compound, space group, functional, result
ScSnZn, P63/mmc, r2SCAN, resistivity at 300 K of a square wire 8 nm wide in r2SCAN 68.1 μΩ cm
ordered TlW0.5Mo0.5O4, P3, r2SCAN+rVV10, volume 17 Å³ per atom
calcium diantimonide, Cmcm, PBEsol, formation energy -0.7 eV per atom
In2TaIF6, P-3, r2SCAN+rVV10, density 4.83 g/cm³; cohesive energy 4.62 eV/atom